Simulation summary

Calculations on an O atom (bonded to 1 Ga and 3 Zn; 3.15 Å from the defect) at an O vacancy holding two H (charge +2; as one H on metal and a hydroxyl; the missing O was bonded to 1 Ga and 3 Zn; nearest metals Ga at 1.7 Å, Zn at 2.1 Å, Zn at 2.1 Å, Zn at 2.3 Å and Zn at 3.4 Å) in Ga-Zn-O in the amorphous phase (Ga:Zn at. ratio 1:5) with HSE06 on r2SCAN geometries (remark: such values missed their lab check; a learned potential made the glass) yield a ¹⁷O NMR quadrupolar coupling parameter C_Q of 3.11 MHz.
Calculations on an In atom (bonded to 5 O; 3.92 Å from the defect) at an O vacancy holding two H (charge +2; as one H on metal and a hydroxyl; the missing O was bonded to 4 In; nearest metals In at 2.1 Å, In at 2.3 Å, In at 2.3 Å, In at 2.6 Å and Ga at 3.5 Å) in In-Ga-Zn oxide (amorphous, 3:1:2 metal atomic ratio) with HSE06 on r2SCAN geometries (remark: such values missed their lab check, which had only other elements; a learned potential made the glass) yield a quadrupole coupling constant C_Q of ¹¹⁵In of -201 MHz.
With r2SCAN+rVV10, we obtain for one triplet O2 molecule in non-crystalline TiO2 (guest at the saddle point, in the migration bottleneck of one glass model, centred 1.35 Å from the nearest atom before gas insertion, tightest contact O to Ti 2.16 Å) (remark: a learned potential made the glass; bonds of the glass change; the search can miss sites where the gas takes an electron or reacts; what the saddle joins is unconfirmed; the gas is partly an ion, which semilocal DFT favours; some of the gas's spin passes to the glass; the barrier is only a lower bound for its path; a lower path may be missing; the top is approximate, as no saddle converged) a net charge of the molecule from Bader analysis of -0.49 e, a proportion of the isolated molecule's spin that remains localised on it of 0.69, a molecular bond length of 1.310 Å, a displacement of the most displaced atom of the amorphous host of 1.24 Å and a glass deformation energy E_def of 2.48 eV.
With transition-state theory with Eckart tunneling on ωB97M-V//ωB97X-D3(BJ), we obtain for the gas-phase reaction Si(CH3)3(N(CH3)2) + SiCl(OSiH3)3 → SiCl(CH3)3 + Si(OSiH3)3(N(CH3)2) (second reactant: a molecular model of a chloride; surface modeled: silica) (remark: not checked against measurements; part of the path wasn't followed, so the barrier may be higher) a high-pressure-limit log₁₀(reaction efficiency per collision) at 100 °C of -22.1, a high-pressure-limit log₁₀(reaction efficiency per collision) at 200 °C of -19.4, a high-pressure-limit log₁₀(reaction efficiency per collision) at 300 °C of -17.5 and a high-pressure-limit log₁₀(reaction efficiency per collision) at 400 °C of -16.2.
Calculations on an O atom (bonded to 4 Zn; 3.36 Å from the defect) at interstitial H (charge +1; as a hydroxyl; nearest metals Zn at 2.3 Å, Zn at 2.4 Å, Zn at 2.5 Å, Zn at 2.6 Å and Zn at 3.1 Å) in amorphous In-Zn oxide (In:Zn = 1:5) with r2SCAN (remark: not checked against measurements; a learned potential made the glass; without the cell's charged background, about 0.2 eV higher per unit of positive charge; with the core hole its sign may differ) yield an O 1s XPS binding energy shift (initial-state approximation) referenced to the mean of all O sites in the defect-free film of 0.26 eV and an initial-state O 1s core-level shift (CLS) from the same atom's binding energy in the pristine structure of -0.05 eV.
Calculations on GaSb:Si (F-43m, N_Si = 5.5×10²⁰ cm⁻³, 3.12% of Ga sites) (periodically repeated neutral impurity, at the pure host's r2SCAN+rVV10 lattice constants, SOC not included) with r2SCAN (remark: not checked against measurements) yield a doping-induced valence band edge shift (aligned at the host cores) of -0.051 eV, an unfolded spectral weight of the valence band maximum of 99 %, a Si character of the VBM of 0.3 %, an energy shift of the bottom of the conduction band on doping, with the cores of the host atoms lined up of -0.081 eV, a band-unfolding weight of the CBM state of 98 % and a Si character at the bottom of the conduction band of 4.7 %.
With HSE06 on r2SCAN+rVV10 geometries, we obtain for vacancy-compensated Nd-doped Pca2₁ HfO2, Nd on 6.25% of cation sites and vacancies on 1.56% of O sites (biaxially strained (-2%) (111) film, single Hf30Nd2O63 SQS, coherent polarization reversal by exchange of the polar and nonpolar spacer layers) (remark: not checked against measurements) a ferroelectric switching barrier of 56.5 meV per formula unit.
With r2SCAN+rVV10, we obtain for α-PbO2-type TiO2 with 4 Mg and 8 Sb both substituting for Ti per 12 formula units (minimum-energy configuration among those examined, at zero applied stress) (remark: this method missed its lab check; these methods wrongly put other TiO2 phases below rutile; the α-PbO2-type cell's phonons weren't tested) a relative energy (rutile = 0) of 177.5 meV per formula unit.